DFT results

Calculations on NbW₃S₅Te₃ (space group P3m1, #156) with r2SCAN+D3(BJ) yield a lattice constant a of 3.335 Å and a c of 25.91 Å. With DFT (PBEsol), we obtain for Ca₂AlSi (calcium aluminum silicide) (space group Amm2, #38) an electronic density of states near the Fermi level (within about 0.2 eV) of 0.372 states/eV per atom, an average band velocity magnitude at E_F of 3.879 10⁵ m/s, a VRH shear modulus G of 33.63 GPa, a Hill-averaged Young's modulus of 81.36 GPa, a ν_VRH of 0.209 and a polycrystalline longitudinal elastic wave velocity v_l of 6.414 km s⁻¹. With DFT (r2SCAN), we obtain for the (101) face of intermetallic YHfNi (space group P4/nmm, #129) (14.6 Å film) a calculated energy band gap of 0.00 eV. Calculations on germanium at the vanadium position in TaVO₅ (tantalum vanadium oxide) (space group P4/nmm, #129) (1 in 4) with DFT (r2SCAN) yield a calculated widest band gap in the vicinity of the Fermi level of 2.408 eV and a calculated E_LUMO − E_HOMO of 0.000 eV. Calculations on the (110) face of intermetallic Fe₂Pd₈Au (space group C2/m, #12) (11.2 Å film) with DFT (PBEsol) yield an E_vac − E_F of 4.76 eV. With hybrid DFT (HSE06), we obtain for intermetallic Sc₄IrCu₂Al (space group R3̄m, #166) a calculated energy band gap of 0.00 eV. With hybrid DFT (HSE06), we obtain for Co6Ga5Al (space group Cmmm) an electronic density of states near the Fermi level (within about 0.4 eV) of 0.324 states/eV per atom. With HISS, we obtain for ZnPS₃ (space group P1̄, #2) a calculated minimum vertical band gap of 4.531 eV.